DFT results

- alpha-quartz SiO2 (P3221), Al on Si's site next to a vacancy of O, charge 0, spin 1/2, about C1 symmetry, nucleus: O with 2 Si at 1.60 to 1.62 Å, 1.6 Å from the atom with the most spin, the lower in isotropic coupling's size of 2 such: hybrid DFT (HSE06) (remark: this charge is never the stable one) principal ¹⁷O hyperfine value (smallest in size) -25.2 MHz, principal ¹⁷O hyperfine value (middle in size) -26.0 MHz, principal ¹⁷O hyperfine value (largest in size) -61.6 MHz, core-polarization part of the isotropic ¹⁷O hyperfine coupling 9.09 MHz
- α-Al2O3 (R-3c), Fe on Al's site, charge 0, spin 5/2, about C3 symmetry, nucleus: O with 3 Al at 1.85 to 1.97 Å and 1 Fe at 2.07 Å, 2.07 Å from the atom with the most spin, mean of 3 alike: hybrid DFT (HSE06) principal ¹⁷O hyperfine value (smallest in size) -6.58 MHz, principal ¹⁷O hyperfine value (middle in size) -6.99 MHz, principal ¹⁷O hyperfine value (largest in size) -16.3 MHz, core-polarization part of the isotropic ¹⁷O hyperfine coupling 2.39 MHz
- m-HfO2, ruthenium at the hafnium position (Ru_Hf), charge +1, spin 3/2, about C1 symmetry, nucleus: O with 3 Hf at 2.06 to 2.12 Å, 2.76 Å from the atom with the most spin: hybrid DFT (HSE06) principal ¹⁷O hyperfine value (smallest in size) -1.02 MHz, principal ¹⁷O hyperfine value (middle in size) -1.05 MHz, principal ¹⁷O hyperfine value (largest in size) -6.76 MHz, core-polarization part of the isotropic ¹⁷O hyperfine coupling 1.25 MHz